First-principles data

## rhombohedral Co2Pt3Ni2 (space group No. 160)
r²SCAN results
remark: doubtful: it includes the strain energy of another functional's geometry
enthalpy of formation: 0.0 eV per atom

## trigonal In5Ga3Se8 (space group No. 156)
r2SCAN+D3(BJ) results
enthalpy of formation: -0.6 eV per atom

## orthorhombic Au9Li2Cu (space group No. 65)
r2SCAN+rVV10 results
remark: doubtful: it includes the strain energy of another functional's geometry
enthalpy of formation: -0.2 eV per atom

## triclinic CuAgCdGeSe2Te2 (space group No. 1)
r²SCAN results
enthalpy of formation: -0.3 eV per atom

## Ag6CdAl (space group P4/mmm)
r2SCAN+SOC results
enthalpy of formation: 0.0 eV per atom

## GaBAs2 (space group Pmc21)
SevenNet-l3i5 (machine-learned potential) results
enthalpy of formation: -0.1 eV per atom

## monoclinic Ag2Pd3Sn (space group No. 12)
r²SCAN results
enthalpy of formation: -0.3 eV per atom

## hexagonal Bi2Si3O9 (space group No. 176)
r2SCAN+D3(BJ) results
enthalpy of formation: -2.5 eV per atom

## hexagonal FeNiAs (space group No. 189)
SevenNet-0 (machine-learned potential) results
enthalpy of formation: -0.2 eV per atom

## trigonal Ba3Sc2HfO9 (space group No. 164)
rSCAN results
remark: doubtful: it includes the strain energy of another functional's geometry
enthalpy of formation: -3.3 eV per atom

## triclinic C20H28S4 (space group No. 2)
rVV10 results
remark: doubtful: the cell isn't fully relaxed
enthalpy of formation: -0.1 eV per atom

## tetragonal Sb2Te3 (space group No. 109)
r²SCAN results
remark: doubtful: it relaxed to a cell whose proportions differ from the given one's by over 8%
enthalpy of formation: 0.1 eV per atom
experiment: Sb2Te3 (rhombohedral, R-3m): formation enthalpy = -56.5 kJ/mol (298 K)

## monoclinic La2Mg5Zn3 (space group No. 5)
MACE-MPA-0 (machine-learned potential) results
enthalpy of formation: -0.1 eV per atom

## orthorhombic Cs2AuBi (space group No. 63)
PBEsol results
enthalpy of formation: -0.4 eV per atom

## rhombohedral LiNiC2O6 (space group No. 148)
HSE06 results
remark: doubtful: it includes the strain energy of another functional's geometry
enthalpy of formation: -1.4 eV per atom

## trigonal HgZnTe2 (space group No. 156)
PBEsol results
enthalpy of formation: -0.2 eV per atom